Calculated properties

Compound, Symmetry, System, Method, Remark, Result
Mn2Rh9Cu, P4/mmm, "neutral antisite Mn on the Cu sublattice (Mn_Cu), 48-atom supercell", r2SCAN, doubtful, total spin moment per cell 31.06 μB
BaHg2, Imma, -, r²SCAN+D3(BJ)+SOC, -, density of electronic states g(E) within roughly 0.2 eV on either side of the Fermi level 0.658 states/eV per atom